Simulation summary

HfAs (Cmcm, no. 63), (010) surface, d_slab = 9.7 Å by r²SCAN → mean NN distance 2.674 angstrom, distance between the top and bottom atomic planes of the slab 8.052 angstrom, minimum interatomic distance 2.615 angstrom
ordered Hf0.5Zr0.5O2 (I41md, no. 109), neutral hafnium vacancy (V_Hf), 24 atoms per supercell by DD-r2SCANH → theoretical gap between the highest occupied and lowest unoccupied levels 3.223 eV, cell spin magnetic moment 4 Bohr magnetons, max. atomic spin moment ms 0.861 Bohr magnetons